Formula	Symmetry	System	Functional	Electron affinity [eV]	experiment
HfO4Ti	P2/c	(001) facet, 10.2 Å film	PBE	3.87	-
4H-Ge	-	(0001) facet, 13.1 Å film, hydrogen-capped	PBEsol+D3(BJ)+SOC	4.14	-
In2O3	C2/m	(100) facet, 5.8 Å film	PBEsol	5.60	In2O3 (Ia-3): electron affinity 4.5 eV
BrClK2	P4/mmm	(110) facet, 13.1 Å film	PBE	1.52	-
hessite (Ag2Te)	-	(010) facet, 6.6 Å film	r2SCAN	4.31	-
InSe	-	Ga_In center in a sheet, 1 in 16	PBEsol	3.73	-
SeTeZn2	P3m1	(11-20) facet, 4.1 Å film	HSEsol	2.79	-
S4SnTi	-	film with its surfaces parallel to the (110) planes, about 8 Å thick (on the ordered crystal's own axes), with Se for the outermost S	HSE06	5.20	-
In3Al2GaP3As3	Cm	(010) surface, 18.4 Å film	MS2	4.11	-
Ca2F6Sr	I4/mmm	(100) facet, 5.9 Å film	PBE+D3(BJ)	0.91	-
BiSb3S2Te4	Cm	(010) surface, 8.3 Å film	LDA	4.29	-
Ge5S2Te3	Cm	(010) facet, 4.0 Å film	PBEsol	3.66	-
GeSe4Sn	C2/m	2D sheet, 1 layer	PBE+D3	5.38	-
Hg3SeTe2	P3m1	(11-20) facet, 9.0 Å film	LDA	4.33	-
2H-S2Sn	P-3m1	2D sheet, 2 layers	HSE06@PBE	4.99	S2Sn (P-3m1): electron affinity 4.16 eV (single crystal, 300 K, slight surface contamination, possible band bending, XPS and IPES)
GaInN2	Pmn21	(100) facet, 5.1 Å film	PBE+D3(BJ)	4.77	-